compound, space group, case, theory, remark, result
NaSr2LaTi4O12, P-42m, +1.6% biaxial strain in the (001) plane, r2SCAN+D3(BJ), -, "ΔE vs. the undeformed cell 6.129 meV atom⁻¹; average in-plane normal stress (+ tensile, − compressive) 5.215 GPa"
HfCd2, P6_3/mmc, (0001) plane strained biaxially by +1%, PET-MAD-S 1.6 (machine-learned potential), -, "ΔE vs. the undeformed cell 2.582 meV atom⁻¹; average in-plane normal stress (+ tensile, − compressive) 1.984 GPa"
BN, -, "two-dimensional crystal, biaxially strained in plane by +2%", LDA, -, "ΔE vs. the undeformed cell 23.26 meV atom⁻¹; average in-plane stress σ_2D (+ tensile, − compressive) 6.636 N/m"
Co7Cu, C2/m, "under uniaxial strain of +1% in the [001] direction, other dimensions fixed", MACE-MPA-0 (machine-learned potential), -, ΔE vs. the undeformed cell 0.909 meV atom⁻¹; uniaxial stress (tension positive) 2.615 GPa
TiNbV2N4, P3m1, -3% biaxial strain in the (0001) plane, PET-OMat-S (machine-learned potential), -, "ΔE vs. the undeformed cell 36.06 meV atom⁻¹; average in-plane normal stress (+ tensile, − compressive) -18.34 GPa"
La2Y2Lu2O9, P3m1, "+2.4% uniaxial strain along [0001], other dimensions held", r²SCAN, -, ΔE vs. the undeformed cell 4.261 meV atom⁻¹; uniaxial stress (tension positive) 3.924 GPa
Ti2CuZnSi4, P-4m2, +1.2% biaxial strain in the (110) plane, PET-OMAD-S (machine-learned potential), -, "ΔE vs. the undeformed cell 3.232 meV atom⁻¹; average in-plane normal stress (+ tensile, − compressive) 3.074 GPa"
BiSbTe3, P2/m, "+3% uniaxial strain along [010], other dimensions held", PBE+D3, doubtful, ΔE vs. the undeformed cell 6.192 meV atom⁻¹
HfZr3O8, P-4m2, +6.75% [001]/[110] shear strain, MACE-MPA-0 (machine-learned potential), -, ΔE vs. the undeformed cell -1.112 meV atom⁻¹; shear stress component 0.259 GPa
Ag3Sb, P-6m2, (0001) plane strained biaxially by -2%, GGA-PBEsol, -, "ΔE vs. the undeformed cell 7.697 meV atom⁻¹; average in-plane normal stress (+ tensile, − compressive) -3.275 GPa"
Al5BN6, R3, (0001) plane strained biaxially by -0.5%, PET-OMAD-S (machine-learned potential), -, "ΔE vs. the undeformed cell 0.699 meV atom⁻¹; average in-plane normal stress (+ tensile, − compressive) -2.410 GPa"
Li2Si2O5, Ccc2, +3% biaxial strain in the (001) plane, GGA-PBEsol, -, "ΔE vs. the undeformed cell 10.45 meV atom⁻¹; average in-plane normal stress (+ tensile, − compressive) 4.979 GPa"
BiSbSeTe2, -, "sheet, -1.5% biaxial strain in its plane", GGA-PBE, -, "ΔE vs. the undeformed cell 3.610 meV atom⁻¹; average in-plane stress σ_2D (+ tensile, − compressive) -1.223 N/m"
InGaPAs, P-4m2, (110) plane strained biaxially by -2.4%, GFN1-xTB (tight binding), -, "ΔE vs. the undeformed cell 7.667 meV atom⁻¹; average in-plane normal stress (+ tensile, − compressive) -2.172 GPa"
SnGeSeTe, Pmm2, +0.75% biaxial strain in the (001) plane, LDA, -, "ΔE vs. the undeformed cell 1.025 meV atom⁻¹; average in-plane normal stress (+ tensile, − compressive) 0.806 GPa"
In4AlSb5, Imm2, +1.12% shear strain between [100] and [001], PET-OMAD-S (machine-learned potential), -, ΔE vs. the undeformed cell 0.375 meV atom⁻¹; shear stress component 0.318 GPa